Simulation summary

Formula & Symmetry & Case & Method & Remark & Result & experimental value \\
\hline
Sc6TeS12 & R-3 & - & SevenNet-0 (machine-learned potential) & - & lowest q = 0 optical phonon frequency ν_opt (minus sign if imaginary) 75.72 cm^-1 & - \\
monoclinic ordered Zn₀.₅Cd₀.₅S₀.₅Se₀.₅ & Cm, monoclinic & under 0.5 GPa & vdW-DF & - & atomic volume 26.4 Å3/atom & - \\
trigonal V₄CP₂N & P3̄m1, trigonal & - & HSE06 hybrid DFT & doubtful: it includes the strain energy of another functional's geometry & E_f -0.89 eV/atom & - \\
trigonal Sn₂Ge₃C & P3m1, trigonal & +2.4% (101̄0) biaxial strain & HISS & - & ΔE vs. the undeformed cell 14.10 meV/atom; mean in-plane stress σ∥ (positive = tensile) 4.188 GPa & - \\
cubic CoMo & Pm3̄m, cubic & - & DFT (PBEsol) & not the ground state & atomic volume 13.0 Å3/atom & - \\
L10 NiFe & P4/mmm, tetragonal & +1.5% biaxial (110) strain at constant perpendicular cell length & HSE06 hybrid DFT & doubtful: it relaxed to a cell whose proportions differ from the given one's by over 8% & DOS near EF (about ±0.2 eV) 0.276 states/eV per atom; spin polarisation in the vicinity of the Fermi level -21.33 %; max. atomic spin moment ms 3.442 Bohr magnetons; ΔE vs. the undeformed cell 6.219 meV/atom; mean in-plane stress σ∥ (positive = tensile) 5.255 GPa & unstrained Fe0.5Ni0.5 (alloy, Fm-3m): ordered moment 2.54 μB (single crystal, for Fe, 300 K, disordered, neutron scattering) \\
tetragonal Cs₂SeF₂Br₄ & I4/mmm, tetragonal & - & DFT-LDA & - & conduction-band effective mass 0.46 m_0 & - \\
rhombohedral ordered NaSn₀.₅Ge₀.₅I₃ & R3, rhombohedral & - & HISS & doubtful & conduction-band effective mass 0.50 m_0 & - \\
V2CSe2 & R-3m & - & rVV10 & - & E_f -0.60 eV/atom & - \\
cubic CaPdAg₄ & F4̄3m, cubic & +1% (111) biaxial strain & SCAN & - & DOS near EF (about ±0.2 eV) 0.266 states/eV per atom & - \\
tetragonal Ga₆P₂As₃Sb & P4̄m2, tetragonal & - & HISS & - & calculated direct band gap 1.736 eV & - \\
monoclinic ordered Sr₀.₅Ca₀.₅Al₂O₄ & Pm, monoclinic & - & r2SCAN+rVV10 & - & enthalpy of mixing ΔH_mix from the P21/m end members CaAl₂O₄ and SrAl₂O₄ 8.420 meV/atom & - \\